Calculated properties

Formula  System  Method  Remark  Nuclear quadrupole interaction constant C_Q(¹¹⁵In) [MHz]
amorphous form of InGaZnO4  In atom (bonded to 5 O at 2.08 to 2.31 Å), defect-free, quenched sample 1  HSE06 on r²SCAN geometries  such values missed their lab check, which had only other elements; a learned potential made the glass  -276